DFT results

HF(ads) → F(ads) + H(ads) on Mo(110) with 7.1 F atoms per nm² preadsorbed, 1.12 nm² cell by harmonic transition-state theory on r2SCAN+rVV10//rev-vdW-DF2 (remark: the same calculation in rev-vdW-DF2 missed its lab check on clean surfaces' barriers; the layer rearranges into a higher form than its reference, and a lower one may exist) → log10 of the reverse rate constant in s⁻¹ at 300 °C, per site at unit coverages -2.2